DFT results

At the r2SCAN+rVV10 level, Tilden's reagent (P21/c) shows an effective mass mn* for electrons 6° away from the c axis of 2.5 m0, an electron effective mass along b of 4.3 m0 and an electron effective mass at 6° from the normal to the bc plane of 6.8 m0. According to r2SCAN, Ba2SrF6 (Immm) has an electron effective mass along the a axis of 0.52 m0, an electron effective mass along the c axis of 0.52 m0 and an electron effective mass along b of 0.54 m0. At the r2SCAN+rVV10 level, C14H10Cl2Cu2N4 (P21/c) shows an electron effective mass me* at 6° from the (001) normal of 0.94 m0, a conduction-band effective mass at 6° from the a axis of 3.1 m0 and an electron effective mass along b of 11 m0. At the r2SCAN+rVV10 level, Tl2CrS3 (C2/c) shows an effective mass mn* for electrons 4° away from the c axis of 0.84 m0, an electron effective mass along b of 3.1 m0 and an electron effective mass at 4° from the normal to the bc plane of 6.7 m0. According to r2SCAN+U, Sr2ScWO6 (P-1) has an electron effective mass along the c axis of 0.56 m0 and an electron effective mass along [111] of 0.58 m0. At the r2SCAN level, CdSb-type zinc monoantimonide shows an electron effective mass along the c axis of 0.15 m0, an electron effective mass along b of 0.15 m0 and an electron effective mass along the a axis of 0.18 m0. Experiment gives ZnSb (Pbca) an electron mass of 0.15 m_e (density-of-states) and an electron mass of 0.15 m_e (300 K). At the r2SCAN level, Nd2ONBr (P3m1) shows an electron effective mass in the ab plane of 0.39 m0 and an electron effective mass along the c axis of 0.93 m0. According to r2SCAN+U, VSiO3 (C2/c) has an effective mass of electrons at an angle of 17° to [10−1] of 0.43 m0, an electron effective mass along b of 0.46 m0 and an effective mass of electrons at an angle of 19° to [101] of 0.53 m0.